Simulation summary

1. Sc4InGaN6 in P2/m: PBEsol (remark: doubtful) harmonic mean of the directional hole effective masses 0.409 m_0
2. BeHg2STe2 in P3m1: rMGGAC harmonic mean of the directional hole effective masses 0.232 m_0
3. K2AsOF5 in I4mm: r²SCAN (remark: doubtful) harmonic mean of the directional hole effective masses 3.857 m_0
4. PtGeS in P2_13, #198: optB88-vdW harmonic mean of the directional hole effective masses 0.356 m_0, highest phonon frequency at q = 0 for the cell used in the calculation 329.4 cm^-1
5. ZrSi4C5 in P3m1, #156: SCAN+rVV10 (remark: doubtful) harmonic mean of the directional hole effective masses 0.689 m_0
6. kiddcreekite WSnCu6S8: r²SCAN harmonic mean of the directional hole effective masses 0.498 m_0, highest phonon frequency at q = 0 for the cell used in the calculation 438.9 cm^-1
7. Al2MgSe3S in Cm, #8: r²SCAN (remark: doubtful) harmonic mean of the directional hole effective masses 0.833 m_0
8. Ba5Sb2OSe in P4/mmm, #123: r²SCAN harmonic mean of the directional hole effective masses 0.287 m_0
9. KHI2 in I4/mcm, #140: PBEsol harmonic mean of the directional hole effective masses 0.697 m_0, shear modulus (VRH average) 5.69 GPa, Hill-averaged Young's modulus 14.50 GPa, elastic stiffness coefficient c11 22.21 GPa, elastic stiffness coefficient c12 11.63 GPa
10. SrSb2O4 in C2/m, #12: mTASK harmonic mean of the directional hole effective masses 1.585 m_0
11. MgRaAsH in P3m1, #156: mTASK (remark: doubtful) harmonic mean of the directional hole effective masses 0.746 m_0
12. Sr2YBiO6 (strontium yttrium bismuth oxide) in C2/m, #12: r2SCAN+D3(BJ) (remark: doubtful) harmonic mean of the directional hole effective masses 1.671 m_0